DFT results

* As₄SO₇ (space group P1̄): PBEsol+D3(BJ) theoretical lowest direct bandgap 3.035 eV
* SrAlGeH (space group P3m1), +2% equibiaxial strain in (101̄0): rev-vdW-DF2 theoretical lowest direct bandgap 1.186 eV
* BS (space group P-3m1): LDA theoretical lowest direct bandgap 3.144 eV
* Cd₂Zn₄S₂TeSe₃ (space group Cm), +2% [001] uniaxial strain: r2SCANh theoretical lowest direct bandgap 1.712 eV
* Ta₃NbO₁₀ (space group P1): HSE06 theoretical lowest direct bandgap 4.622 eV
* cadmium bromide, 2D sheet, +2% in-plane uniaxial strain perpendicular to the shortest lattice vector, other dimensions fixed: HSE06 theoretical lowest direct bandgap 4.236 eV
* PbBi₂Te₂Se₂ (space group P2/m), +3% axial strain along [100] at fixed cross-section: N12-SX theoretical lowest direct bandgap 0.933 eV
* zinc indium selenide (space group R3m), +3% equibiaxial strain in (0001): LAK theoretical lowest direct bandgap 0.512 eV; vs measured: unstrained ZnIn2Se4 (phase not stated): smallest direct gap = 2.0 eV
* C₁₄H₁₈Br₂N₂Pd (space group P1̄): HSE06+D3(BJ) theoretical lowest direct bandgap 3.762 eV
* Al₂SeSCl₂ (space group Pm): HSE06+D3 theoretical lowest direct bandgap 4.703 eV, median optical transition energy E_med 8.876 eV
* RbAuH₂S₂ (space group Pm): HSE06@PBE theoretical lowest direct bandgap 2.261 eV
* SnZn₂SeS₂ (space group C2/m): HSE06 theoretical lowest direct bandgap 0.870 eV, hole conductivity effective mass (directional harmonic mean) 0.584 m₀
* Mg2Zn3Se5 (space group Imm2), on the lattice of Mg2Zn3S5: GW (G0W0 from r2SCAN) theoretical lowest direct bandgap 3.825 eV
* arsenic monoselenide (space group P2₁/c), at p = 2 GPa: HSE06+D3(BJ) theoretical lowest direct bandgap 1.851 eV
* germanium diselenide (space group Fdd2), applied [100]–[010] shear of +5.4%: WC theoretical lowest direct bandgap 1.531 eV; vs measured: unstrained GeSe2 (P21/c): band gap = 2.5 eV (crystalline)
* BaHfSe3 (space group P63/mmc): HSE12s theoretical lowest direct bandgap 0.248 eV
* Sn₃S₄Se₂, 2D sheet, isotropic in-plane strain of +0.75%: PBEsol theoretical lowest direct bandgap 0.960 eV
* W3MoO12 (space group Pmmm), +1.6% biaxial strain in the (010) plane: r2SCAN theoretical lowest direct bandgap 0.662 eV
* Pb₃CdSnTe₅ (space group R3m): r2SCAN theoretical lowest direct bandgap 0.864 eV
* HfTi₂O₆ (space group C2/m): HSE06 theoretical lowest direct bandgap 4.857 eV
* CsK₂Ag₃C₆ (space group C2/m), lattice parameters set to RbK₂Ag₃C₆ values: HSE06 theoretical lowest direct bandgap 3.668 eV, hole conductivity effective mass (directional harmonic mean) 0.974 m₀
* BaVSbO₆ (space group P312): HSE06 theoretical lowest direct bandgap 3.105 eV, median optical transition energy E_med 7.745 eV
* Rb₂CdGeSe₄ (space group I4̄), applied [100]–[001] shear of +1.5%: evGW0@r2SCAN theoretical lowest direct bandgap 3.160 eV
* Ag₂SiS₃ (space group P2₁/c), +3% axial strain along [010] at fixed cross-section: HSE06 theoretical lowest direct bandgap 2.686 eV